Simulation summary

## TiHf2NbO8 [No. 3], +1.5% uniaxial strain along [010]
r²SCAN results
largest spin moment on one atom: 0.520 μB

## EuScNi4B4 [No. 99]
PBE+U results
largest spin moment on one atom: 6.670 μB